Calculated properties

Crystal  Symmetry  System  Method  Remark  Conduction-band effective mass [m₀]  measured
wurtzite cadmium selenide  -  at 2 GPa  rSCAN  -  0.10  CdSe (wurtzite, P63mc) at ambient pressure: electron mass 0.13 m_e (300 K)
tetragonal Al3GaAs4  I-42m, no. 121  -  DFT-PBEsol  doubtful  0.33  -
rutile SnO2  P42/mnm  at 1.5 GPa  DFT-PBEsol  -  0.18  SnO2 (P42/mnm) at ambient pressure: electron mass 0.3 m_e (density-of-states)
ZnSiN2  R3m  +1.5% biaxial strain in the (0001) plane  PBEsol+D3(BJ)  -  0.20  -